Computed values

Compound; Space group; Functional; Result
Zn3Pt2IrY3; P-62m; r2SCAN; "intraband plasma frequency 3.38 eV; root mean square (RMS) electron velocity on the Fermi surface 3.97 ×10⁵ m/s; ρλ 18.4 ×10⁻¹⁶ Ω m²; lowest plasma frequency ω_p 2.92 eV; maximum Drude plasma frequency 4.15 eV; product of resistivity and electron mean free path along the most favourable axis 11.2 ×10⁻¹⁶ Ω m²"
Ti4C2BiSb; P-6m2; r2SCAN; "R(450 nm) 41 %; R(550 nm) 50 %; R(633 nm) 58 %; R(650 nm) 58 %"
MnBi3O6; Cmc21; HSE06; max. abs. magnetic moment per Mn atom (within atomic spheres) 3.26 μB
InAuNi4; F-43m; r2SCAN; DOS at E_F with SOC 0.79 per eV per atom
Zn6Ti5Mg; Immm; r2SCAN; "intraband plasma frequency 2.97 eV; root mean square (RMS) electron velocity on the Fermi surface 3.62 ×10⁵ m/s; ρλ 21.2 ×10⁻¹⁶ Ω m²; lowest plasma frequency ω_p 1.79 eV; maximum Drude plasma frequency 4.17 eV; product of resistivity and electron mean free path along the most favourable axis 11.1 ×10⁻¹⁶ Ω m²"
CuSeS; Pmn21; r2SCAN; "unscreened free-carrier plasma energy ħω_p 4.74 eV; unscreened plasma energy (minimum over polarisation directions) 4.03 eV; lowest volume plasmon energy E_p 19.61 eV; opaque-surface solar absorptance α_sol 52 %; visible transmittance T_vis at a film thickness of 10 nm 67 %; hyperbolic window width 0.00 eV"
SrRb2GeCl6; P21/c; r2SCAN+rVV10; "density of states effective mass for electrons 1.3 m0; effective DOS N_c (T = 300 K) 3.6e+19 per cm³; spacing of the two lowest CBs 0.00 eV; m_h 1.7 m0; density of states effective mass of holes 2.4 m0; valence band effective density of states N_v at 300 K 9.5e+19 per cm³"
VCa2SrCl8; P2/m; r2SCAN+U+rVV10; volume 27 Å3/atom
IrTi3N; Cmcm; r2SCAN; "main component V_zz of the EFG tensor at N -0.40 ×10²¹ V/m²; electric field gradient asymmetry η at the nitrogen nucleus 0.75; magnitude of the N quadrupole coupling constant 0.200 MHz; highest NQR transition frequency for N 0.188 MHz"
Al2EuSe2S2; Cccm; HSE06; theoretical E_g 3.1 eV
BaHoIO6; P312; r2SCAN; electron effective mass 0.62 m0
La2(HPO3)3·2H2O; P-1; r2SCAN; theoretical E_g 5.5 eV
KN2SO2F5; P21/m; r2SCAN+rVV10; "magnitude of the S quadrupole coupling constant 13.3 MHz; highest NQR transition frequency for S 6.65 MHz"
PdRhMg4La2; Amm2; r2SCAN; "44 component of the elastic stiffness tensor in Voigt notation 16.7 GPa; 55 component of the elastic stiffness tensor in Voigt notation 31.4 GPa; 66 component of the elastic stiffness tensor in Voigt notation 46.3 GPa"
FeKRb2OF5; I4mm; HSE06; theoretical direct gap E_g^dir 3.74 eV
hexagonal Laves phase Os2Pr; -; r2SCAN; "unscreened free-carrier plasma energy ħω_p 3.89 eV; unscreened plasma energy (minimum over polarisation directions) 3.76 eV; lowest volume plasmon energy E_p 14.77 eV; quasi-static Q_LSPR (−ε_1/ε_2) at 633 nm 0.13; opaque-surface solar absorptance α_sol 36 %; visible transmittance T_vis at a film thickness of 10 nm 15 %"